DFT results

Ni3Cu [C2/m] was studied in DFT-LDA (remark: doubtful: it includes the strain energy of another functional's geometry), where its formation energy per atom equals 0.04 eV/atom.